Computed values

formula; space group; system; theory; remark; result
TlBiHf₂B₄O₁₂; R3̄; -; DFT (r2SCAN); -; net magnetization 0.00 μB/atom
olivine-type Mg₂GeSe₄; -; -; DFT (r2SCAN); -; "crystallographic density D_x 4.33 g/cm³; E_hull (compound itself excluded from the hull) -14 meV atom⁻¹; crystal binding energy relative to isolated atoms 3.48 eV/atom"
Zn₃SiAs₂Se₂; P4̄m2; -; HSE06 with spin-orbit coupling where it matters, over all directions; -; effective mass of electrons 0.17 mₑ
Sn₃O₄; P4₂/mbc; -; DFT (r2SCAN); -; "crystallographic density D_x 5.94 g/cm³; E_hull (compound itself excluded from the hull) 32 meV atom⁻¹; crystal binding energy relative to isolated atoms 4.55 eV/atom"
BiLaO₂Se; I4₁/amd; -; hybrid DFT (HSE06); -; calculated band gap E_g 2.71 eV
PtBaSi₃; I4mm; (103) slab; DFT (r2SCAN); -; specific surface energy 0.89 J/m2
Hf₂YbNdSi₈C₃N₁₁; P1; temperature: 300; Boltzmann equation in r2SCAN; -; "κ_l,avg at T = 300 K (r²SCAN) 2.21 W/m-K; lattice thermal conductivity along the least conductive direction at 300 K (BTE, r2SCAN) 1.93 W/m-K; lattice thermal conductivity anisotropy ratio κ_max/κ_min at 300 K (BTE, r2SCAN) 1.22; mean relative phonon linewidth at 300 K (r2SCAN) 2.9 %; relative coherence contribution to the lattice thermal conductivity at 300 K (BTE, r2SCAN) 20.75 %"
TaO₅P; Cc; -; DFT (r2SCAN); without LO-TO splitting; highest Γ-point phonon frequency 1171 cm⁻¹
LiSbS₂; R3̄m; wavelength: 248; HSE06 with independent particles, at long wavelengths; -; "HSE06 independent-particle refractive index in the long-wavelength limit 3.18; long-wavelength birefringence in the independent-particle approximation with HSE06 bands 0.216"
Sc₄Si₇; P6̄m2; wavelength: 633, thickness: 10; PBEsol, for the best-conducting or the mean polarisation; above a zero of ε1 at 3.09 eV that is too damped to count; lowest plasmon energy for the most conductive or the average polarisation 16.61 eV
Ru₅FeB₁₂; P6̄2m; -; DFT (PBEsol); -; atomic volume 8.6 A^3/atom
Be₄MgSe₅; I4̄; -; evGW0 from r2SCAN; -; minimum vertical QP gap in eigenvalue-only self-consistent GW with fixed W (evGW0) 5.00 eV
delta-BiB₃O₆; -; non-spin-polarized; DFT (r2SCAN); -; formation energy -2.28 eV/atom
Mo₂BiLu₃O₁₂; P2; -; r2SCAN+U; -; bulk modulus B 165 GPa
TiTaRu4AlSi; P4/mmm; -; hybrid DFT (HSE06); -; atomic volume 13.7 A^3/atom
Ag2MgTe2; P-3m1; -; HSE06 with spin-orbit coupling; -; calculated band gap E_g 1.11 eV
SrNaBr₃; R3c; -; DFT (r2SCAN); -; atomic volume 33.8 A^3/atom
Bi₂AlCs₃; Immm; -; r2SCAN+rVV10; -; "crystallographic density D_x 4.58 g/cm³; E_hull (compound itself excluded from the hull) 33 meV atom⁻¹; crystal binding energy relative to isolated atoms 2.34 eV/atom"
Ta₂MgO₄; Pbcn; -; hybrid DFT (HSE06); -; calculated band gap E_g 2.41 eV
cubic perovskite FeSrO₃; Pm3̄m; -; DFT (r2SCAN); -; "G-modulus 105 GPa; tensile modulus 256 GPa"
monoclinic Mo₂FeBi₃O₁₂; -; -; derived from displacements and Berry phases for the dielectric response (r2SCAN+U); -; average frequency ω_avg of the polar lattice vibrations 101 cm⁻¹
TaAg₃Se₄; P4̄3m; -; r2SCANh; -; "calculated minimum vertical gap between the valence and conduction bands 2.92 eV; crystallographic density D_x 5.59 g/cm³; E_hull (compound itself excluded from the hull) -48 meV atom⁻¹"
FeCd₃Se₄; Pmm2; (010) slab; DFT (r2SCAN); -; specific surface energy 0.36 J/m2
NiLuC₂; Amm2; -; DFT (r2SCAN); -; bulk modulus B 178 GPa